{"formula": "a-InGaZnO4 model prepared by cooling at 270 K/ps", "case": "O atom (bonded to 2 Ga and 1 Zn; 3.64 Å from the defect) at an O vacancy (charge +2; the missing O was bonded to 1 In and 2 Zn; nearest metals Zn at 2.6 Å, Zn at 2.7 Å, In at 3.1 Å, Zn at 3.5 Å and Ga at 3.6 Å)", "xc": "HSE06 on r2SCAN geometries", "remark": "such values missed their lab check; a learned potential made the glass; includes a lasting rearrangement of the glass", "quadrupole coupling C_Q of ¹⁷O [MHz]": 4.33}